| formula | space group | case | theory | remark | result |
|---|---|---|---|---|---|
| single interstitial Re atom in a-Ru₅₀Zr₅₀ | - | relaxed from the largest voids, site-averaged | PBEsol on r2SCAN geometries | the same calculation in r2SCAN missed its lab check; a learned potential made the glass; single hops understate the barrier to diffusion | barrier of the easiest single hop 1.05 eV |
| monoclinic HfO₂ | P2₁/c | vacancy–W complex (V_O–W_Hf), charge -2, spin 1, on the O site with 3 Hf at a mean 2.08 Å, about C1 symmetry, nucleus: Hf with 6 O at 2.06 to 2.38 Å and 1 W at 2.75 Å, 2.75 Å from the atom with the most spin | HSE06 | the ground state is unsure | net spin on the atom (in its Voronoi cell) 0.019 electrons; net s spin on the atom (in its PAW sphere) -0.001 electrons; net d spin on the atom (in its PAW sphere) 0.006 electrons |
| the third transition state in the aqueous cleavage of the Si-Ge bond of SiF3-Ge(GeH3)3 (a cluster model of SiGe) by OH⁻ | - | 3 further explicit waters, etchant at 1 mol/L, associative path; at this point: Si-O forms | ωB97M-V/SMD//B3LYP-D4 | - | intrinsic atomic orbital charge on the central Si 2.09 e; intrinsic atomic orbital charge on the leaving Ge -0.42 e; Si-O Wiberg bond order (forming bond) 0.06 |
| AlRh | Pm3̄m | Cr substitutional on Al (Cr_Al) | r2SCAN | - | Bader charge of Cr 0.89 e; magnetic moment of Cr 3.18 μB; relaxation volume 1.7 Å³; shortest Cr-Rh distance 2.62 Å; shortest Cr-Al distance 2.95 Å |
| interstitial O at the Σ3 (112)[1-10] symmetric tilt grain boundary in rock-salt TiN | - | one solute atom per 0.88 nm² | r2SCAN | not checked against measurements | Rice-Wang change in the work of separation per solute atom (negative if embrittling) (solute at its most stable site on either fracture surface) -1.94 eV; change in the work of separation per area (solute at its most stable site on either fracture surface) -0.35 J/m²; free-surface segregation energy from an interstitial site in bulk TiN (negative if bound) (solute at its most stable site on either fracture surface) -7.54 eV |
| clean Si(001)-2×1 | - | band of the symmetric Si-Cl stretch of Cl bonded to Si (mixed with the motion of the slab's own bonds; Si-Si stretch of Si bonded to three Cl and Si; the lower in wavenumber of 2 such; one mode per cell) at the reacting site after the step SiHCl3(g) → SiCl3* + H* (at the two atoms of one dimer (bare Si and bare Si)), 2.4 nm² cell | r2SCAN+rVV10 | the product may have lower forms | mean length of the stretching bonds 2.049 Å; Cartesian force constant between the bond's two atoms (along the bond) 14.4 eV/Å² |
| alpha-Al₂O₃ | R3̄c | C substitutional on O (C_O), neutral charge state, spin moment 2 μ_B, orientationally averaged | PBEsol (partly with r2SCAN force constants) + T-matrix and Boltzmann transport | the same calculation in r2SCAN missed its lab check; leaves out scattering by the defect's spin or reorientation | lattice thermal conductivity at 300 K (1e17 defects/cm³) 36.5 W/(m K); lattice thermal conductivity at 300 K (1e18 defects/cm³) 36.4 W/(m K); lattice thermal conductivity at 300 K (1e19 defects/cm³) 36.2 W/(m K); lattice thermal conductivity at 300 K (1e20 defects/cm³) 34.1 W/(m K); lattice thermal conductivity at 300 K (1e21 defects/cm³) 25.0 W/(m K) |
| wurtzite AlN | P6₃mc | vacancy–C complex (V_Al–C_N), overall spin moment 1 μB when the defect charge is +1, 0 μB when it is 0, metastable arrangement when it is +1 | DD-r2SCAN | it has rearranged away from the named sites; one charge is never the lowest (negative U); the same atoms are lower as another defect; such values missed their lab check | emission width at 0 K (electron capture at charge +1) 0.59 eV; emission width at 0 K (hole capture at charge 0) 0.49 eV |
| bare Mo(110) | - | band of the wag of CH2 bonded to three Mo (one mode per cell) at the reacting site after the step Me* → CH2* + H* (earlier: Me is adsorbed alone), 1.1 nm² cell | r2SCAN+rVV10 | such values missed their lab check in r2SCAN+rVV10; the product may have lower forms | harmonic wavenumber 669 cm-1; harmonic wavenumber with D in place of H 536 cm-1 |
| bare RuO2(110) | - | ordered monolayer of the sulfonic acid C8H18O3S (R-SO3H → RSO3* + H*, R = octyl, H* on a surface anion), 3.4 molecules per nm², 2 per cell | BEEF-vdW on rev-vdW-DF2 geometries | not checked against measurements; r2SCAN+rVV10's magnetism here may be an artefact | work function of the uncoated surface 5.79 eV |
| bare copper (111) substrate | - | band of the bend of CH bonded to two C and Ru (mixed with the C-C stretch of CH bonded to two C and Ru; the 3rd highest in wavenumber of 6 such; 2 modes per cell) at the reacting site after the step RuCp2 → Ru(C5H5)* + C5H5*, 0.9 nm² supercell | r2SCAN+rVV10 | such values missed their lab check in r2SCAN+rVV10; the product may have lower forms | harmonic wavenumber (intensity-weighted mean) 1062 cm-1 |
| an N vacancy near the interface of Si3N4 on GaN(1-100) | - | 1.6 Å into the GaN from interface 2, at a site bonded to 4 Ga | HISS | one site in one model; the same calculation in HSE06 missed its lab check | effective correlation energy U (charge +1) 2.27 eV; effective correlation energy U (charge 0) 0.01 eV; effective correlation energy U (charge -1) 1.26 eV |
| Ge vacancy near the pseudomorphic Si₀.₅Ge₀.₅/Si(001) interface | - | 2.1 Å into the Si₀.₅Ge₀.₅ from interface 1, site bonded to 4 Si | HSE06 | one site in one model; a nearby site is lower; a lower state of another sort isn't counted; this method missed its lab check | vertical level above valence band of Si0.5Ge0.5 (charge 0 to -1) 0.55 eV; relaxation energy after the vertical transition (charge 0 to -1) 0.19 eV; vertical level above valence band of Si0.5Ge0.5 (charge -1 to 0) 0.18 eV; relaxation energy after the vertical transition (charge -1 to 0) 0.18 eV; mass-weighted displacement ΔQ between the charge states (0/-1) 3.0 amu^½ Å |
| the aqueous cleavage of the Si-N bond of Si(SiH3)(NH2)2-NHSiH3 (a cluster model of silicon-rich nitride) by HF with H3O⁺ | - | 3 further explicit waters, etchant at 1 mol/L, its parts already together, associative path | ωB97M-V/SMD//B3LYP-D4 | this method missed its lab check; probably overstates the barrier, as another protonated group would leave first; ωB97M-V's Si-N barriers are far below those from measured etch rates | Gibbs energy barrier at 25 °C (largest rise from the reactants or any minimum reached first, even off the path) 39.0 kJ/mol; log10 of the Eyring rate per bond in s⁻¹ (25 °C, 1 mol/L of preassociated etchant) 6.0 |
| Pd | Fm3̄m | sheared along [1̄1̄2] on (111), cell otherwise free to relax | PBEsol | not checked against measurements; in r2SCAN an instability sets in before the peak | engineering shear strain at the peak stress 28 % |
| Na-substituted ZnTe (F-43m, 1.56% Na occupancy on the Zn site, 2.8×10²⁰ cm⁻³) | - | without spin-orbit coupling, r2SCAN+rVV10 cell size and shape kept as before doping, periodically spaced neutral dopants | TASK on r2SCAN geometries | not checked against measurements | Fermi level below the valence band edge (undoped host with as many holes in rigid bands) 0.104 eV; density of states at the Fermi level (undoped host with as many holes in rigid bands) 4.1e+21 per eV per cm³ |
| one S atom filling a single Si vacancy in the uppermost plane of the Ni/Si-terminated NiSi (010) facet | - | shortest axis b, longest axis c | r2SCAN+rVV10 on rescaled rev-vdW-DF2 geometries | the same calculation in rev-vdW-DF2 missed its lab check on pure metals | substitution energy (S taken from gaseous H2S minus H2, Si returned to solid Si) -0.84 eV; segregation energy (from the like site 5.0 Å deep, negative if this site is favored) -1.84 eV |
| luzonite Ga3AlAs4 | P-43m | Bi on Ga's site, an ordered alloy | DD-RSH-CAM | spin-orbit coupling matters here, and is left out | transition level above valence band (+2/+1) 0.46 eV; transition level below conduction band (+2/+1) 1.43 eV; transition level above valence band (+1/0) 0.92 eV; transition level below conduction band (+1/0) 0.97 eV |
| amorphous InGaZnO₄ surface carrying 6.9 × 10¹⁴ OH/cm² | - | band of the Ga-O stretch of O bonded to Ga and W (one mode per cell) at the reacting site after the step O-H* + WF6 → O-WF5* + HF, 1.2 nm² supercell | r2SCAN+rVV10 | one small patch, and a learned potential made the glass; the product may have lower forms | mean length of the stretching bonds 1.900 Å; Cartesian force constant between the bond's two atoms (along the bond) 7.2 eV/Å² |
| the reaction CH3CH2I* → CH2CH2I* + H* on Ru(0001) precovered with 2.0 CH2CHCHCH2 per nm² | - | 1.02 nm² cell | r2SCAN+rVV10//rev-vdW-DF2 | the same calculation in rev-vdW-DF2 missed its lab check on clean surfaces' barriers; any barrier to entering the layer is left out; the saddle is mainly another motion than the bond's breaking; further bonds break past the saddle; the top lies below the separated reactants or products | energy of the transition state relative to the gas-phase reactant -1.23 eV |
| α-SiO₂(0001) (quartz) bearing 9.7 geminal Si-OH groups per nm² | - | ordered monolayer of the aminosilane C11H19NSi (O-H* + R-SiMe2(NMe2) → O-SiMe2R* + HNMe2, R = benzyl), molecular coverage 2.44 nm⁻², 2 per periodic cell | r2SCAN+rVV10 on rev-vdW-DF2 geometries | this kind of calculation missed its lab check; such changes were mostly too negative | change in work function on coating (the step in the vacuum level, with no band bending) -0.71 eV |
| reaction Co(Me-amd)2(g) → Co(s) + 2 C2H4(g) + 4 HCN(g) + 3 H2(g) | - | Me-amd: N,N'-dimethylacetamidinate | rev-vdW-DF2 | this method missed its lab check, putting depositions too far uphill | electronic reaction energy 6.91 eV; reaction free energy with each gas at 1 bar (200 °C) 0.45 eV; reaction free energy with each gas at 1 bar (300 °C) -0.66 eV; reaction free energy with each gas at 1 bar (400 °C) -1.78 eV |
| wurtzite GaN | - | O–Mn complex (O_N–Mn_Ga), charge 0, spin 5/2, about Cs symmetry, nucleus: Ga with 4 N at 1.92 to 1.96 Å, 3.17 Å from the atom with the most spin, mean of 2 alike | PBEsol on HSE06 geometries | the isotropic part lacks core polarization | isotropic ⁶⁹Ga hyperfine coupling a 10.1 MHz; axial ⁶⁹Ga hyperfine coupling b (A∥ = a + 2b) 0.71 MHz |
| reaction Ir(EtCp)(cod)* + O* → Ir(cyclo[CCH2CH2CHCHCH2CH2CH])(EtCp)* + OH* on Ir(211) | - | cod: 1,5-cyclooctadiene | RPBE//rev-vdW-DF2 | this method puts whole depositions too far uphill; an adsorbate's ring lies on the surface, and has nearly left its metal | reaction energy (each species adsorbed separately) -1.52 eV |
| dissociation of adsorbed Al(N(CH₃)₂)3Cl into adsorbed Al(N(CH₃)₂)3 and Cl on Al-terminated NiAl(100) | - | - | harmonic transition-state theory on RPBE//rev-vdW-DF2 | DFT didn't follow the whole path | log10 of the forward rate constant in s⁻¹ (200 °C) 10.3; log10 of the forward rate constant in s⁻¹ (300 °C) 10.8; log10 of the forward rate constant in s⁻¹ (400 °C) 11.2; log10 of the backward rate constant in s⁻¹ (300 °C, per site at unit coverages) 3.2 |
| zircon-type HfSiO₄ | - | Si–Al complex (Si_Hf–Al_Si), most stable configuration of each charge state | DD-r2SCAN | the supercell may bias an open shell's anisotropy; not checked against measurements | slope of the formation energy with tensile biaxial strain in the (001) plane (charge -2, Fermi level at the valence band top) -66 meV/%; slope of the formation energy with tensile strain under uniaxial stress along [100] (charge -2, Fermi level at the valence band top, minimum over orientations) -66 meV/%; slope of the formation energy with tensile strain under uniaxial stress along [100] (charge -2, Fermi level at the valence band top, maximum over orientations) 4 meV/% |
| vapor-phase conversion of Sn(CH₃)₄ and SiH₂Cl₂ into Sn(CH₃)₃Cl and SiH₂ClCH₃ by exchange of ligands | - | - | r2SCAN-D4//ωB97X-D3(BJ) | not checked against measurements | reaction enthalpy at 298 K -45.9 kJ/mol |
| wurtzite AlN:Zr with 6.25% cation-site substitution and 2.08% of cation sites vacant for charge compensation | - | (0001) epitaxial film, biaxial strain of +3%, alloy modelled by one Al₄₄Zr₃N₄₈ SQS, spatially uniform P reversal passing through hexagonal BN-like layers | HSE06 on r2SCAN+rVV10 geometries | not checked against measurements | switching barrier 140.1 meV per formula unit |
| 4H-SiC | - | vacancy–Sc complex (V_C–Sc_Si), 4H polytype, charge 0, spin 1/2, on the hexagonal site of C and the quasi-cubic site of Si, about Cs symmetry, nucleus: Si with 3 C at 1.85 to 1.90 Å, 3.23 Å from the atom with the most spin, mean of 2 alike | HSE06 | the isotropic part lacks core polarization | isotropic ²⁹Si hyperfine coupling a -38.7 MHz; axial ²⁹Si hyperfine coupling b (A∥ = a + 2b) -7.70 MHz |
| bare W(110) | - | ordered monolayer of the phosphonic acid C18H39O3P (R-PO(OH)2 → RPO3H* + ½ H2, R = octadecyl), 4.72 molecules per nm², 1 per cell | rev-vdW-DF2 | this kind of calculation missed its lab check | monolayer thickness (from the uncoated surface's top atom to the molecules', not counting H) 22.3 Å |
| Si(OEt)4 adsorbed on fluorinated bixbyite In2O3(111), with 3.4 bridging F per nm² | - | molecular adsorption, coverage 0.56 nm⁻² | r2SCAN+rVV10 | not checked against measurements; a bond of the surface opens | adsorption energy (negative if bound) -2.28 eV |
| Al(CH₃)₂Cl* → Al(CH₃)₂* + Cl* step on RuAl(100) with Al termination and 3.1 Cp per nm² preadsorbed | - | 1.61 nm² surface supercell | optB88-vdW//rev-vdW-DF2 | the same calculation in rev-vdW-DF2 missed its lab check on clean surfaces' barriers; the barrier may be far too high, as the top wasn't joined to the reactant; no saddle, as the path falls straight to the products | energy of the proposed path's top above the adsorbed reactant 0.73 eV |